formula  space group  system  method  remark  result
PtPd2Tl  P4/mmm  -  WC  -  DOS near EF (about ±0.2 eV) 0.909 states/eV per atom; average Fermi velocity 3.247 10⁵ m/s
Zr2IrRu3  R-3m, No. 166  -  PBEsol  -  DOS near EF (about ±0.2 eV) 1.116 states/eV per atom
Ni2CuSe6  C2/m  -  rVV10  -  DOS near EF (about ±0.2 eV) 0.520 states/eV per atom
ordered Hf0.5Zr0.5  P-6m2, No. 187  (0001)-plane biaxial strain: +3%, cell clamped out of plane  LDA  -  DOS near EF (about ±0.2 eV) 0.995 states/eV per atom; average Fermi velocity 2.950 10⁵ m/s; ΔE vs. the undeformed cell 27.68 meV atom⁻¹; average in-plane stress (tensile positive) 6.677 GPa
Ni7Si  Fm-3m, No. 225  uniaxially strained by +1.2% along [111]  r2SCAN  -  DOS near EF (about ±0.2 eV) 0.907 states/eV per atom; spin polarization near EF -59.31 %; max. atomic spin moment ms 0.793 Bohr magnetons
TiFePb  P63/mmc  -  SCAN+rVV10  not the ground state; doubtful  DOS near EF (about ±0.2 eV) 0.900 states/eV per atom; spin polarization near EF -30.49 %; max. atomic spin moment ms 2.480 Bohr magnetons
Pd5In  Cmmm, No. 65  sheared by +1.2% between the [010] and [100] axes  r2SCAN  -  DOS near EF (about ±0.2 eV) 0.844 states/eV per atom; ΔE vs. the undeformed cell 0.566 meV atom⁻¹; stress in shear 0.960 GPa
LaZnGa3  I-4m2  +3.6% shear strain between [100] and [001]  v2-sregTM  -  DOS near EF (about ±0.2 eV) 0.252 states/eV per atom
NiZr4N5  I4/m, No. 87  -  optB88-vdW  -  DOS near EF (about ±0.2 eV) 0.455 states/eV per atom; spin polarization near EF -43.16 %; max. atomic spin moment ms 1.046 Bohr magnetons
infinite-layer GdNiO2  -  -  HSE06  -  DOS near EF (about ±0.2 eV) 0.077 states/eV per atom; spin polarization near EF 83.21 %; G_VRH 71.14 GPa; Hill Young's modulus EH 186.2 GPa; c11 353.7 GPa; c12 146.4 GPa
Au2CuPbTe4  I-42m, No. 121  -  HSE12  -  DOS near EF (about ±0.2 eV) 0.361 states/eV per atom
Sn3S4Te2  P3m1, No. 156  (0001) plane strained biaxially by -1%  rev-vdW-DF2  -  DOS near EF (about ±0.2 eV) 0.379 states/eV per atom; ΔE vs. the undeformed cell 2.008 meV atom⁻¹; average in-plane stress (tensile positive) -1.065 GPa
V3Sb  Cmcm, No. 63  -  PBEsol  -  DOS near EF (about ±0.2 eV) 0.747 states/eV per atom; G_VRH 50.24 GPa; Hill Young's modulus EH 136.4 GPa; νH 0.357; longitudinal acoustic velocity (polycrystalline average) 5.416 km s⁻¹; S-wave velocity of the polycrystalline material 2.554 km s⁻¹
Ti3NiS6  R-3, No. 148  uniaxially strained by +3% along [1-100]  PBEsol  -  DOS near EF (about ±0.2 eV) 0.368 states/eV per atom; ΔE vs. the undeformed cell 6.411 meV atom⁻¹; applied uniaxial stress (σ > 0 for tension) 4.356 GPa
CoGe  P6/mmm, No. 191  -  PBEsol  -  DOS near EF (about ±0.2 eV) 0.458 states/eV per atom; G_VRH 105.7 GPa; Hill Young's modulus EH 265.6 GPa; c11 331.2 GPa; c12 125.3 GPa; c13 89.98 GPa
CoPt2Pd  P4/mmm, No. 123  -  LDA  -  DOS near EF (about ±0.2 eV) 1.159 states/eV per atom; average Fermi velocity 3.659 10⁵ m/s; spin polarization near EF -18.76 %; max. atomic spin moment ms 1.880 Bohr magnetons
Ta5Cr  P-3m1, No. 164  -  BEEF-vdW  -  DOS near EF (about ±0.2 eV) 1.224 states/eV per atom
Ba2ScAuS6  Fm-3m, No. 225  -  r2SCAN  -  DOS near EF (about ±0.2 eV) 0.547 states/eV per atom
CuNi  Pmma, No. 51  lattice parameters set to CuPt values  r2SCAN+SOC  -  DOS near EF (about ±0.2 eV) 0.983 states/eV per atom; max. atomic spin moment ms 0.601 Bohr magnetons; largest magnitude of the atomic orbital moment μL 0.056 Bohr magnetons
Li8Si  I4/mmm  -  PBEsol  doubtful: the k-mesh, or the interpolation on it, may be too coarse  DOS near EF (about ±0.2 eV) 0.318 states/eV per atom
SrPbZnSb2  Cmc21, No. 36  -  HSE06  -  DOS near EF (about ±0.2 eV) 0.038 states/eV per atom
Cr4Zn2CS  P-3m1, No. 164  -  HSE06  not the ground state; doubtful: the cell isn't fully relaxed  DOS near EF (about ±0.2 eV) 0.338 states/eV per atom; spin polarization near EF -3.11 %; max. atomic spin moment ms 3.425 Bohr magnetons
beta-Sn  I41/amd, No. 141  uniaxially strained by +1.2% along [001]  PBEsol+D3  -  DOS near EF (about ±0.2 eV) 0.485 states/eV per atom; average Fermi velocity 12.36 10⁵ m/s
Sn3S2SeTe3  R3, No. 146  -  r2SCAN+D3(BJ)  -  DOS near EF (about ±0.2 eV) 0.186 states/eV per atom